Computed values

SCAN+rVV10 predicts that YAgSe2 (C2/m) has a hole mass (harmonic mean over directions) of 0.388 m_e.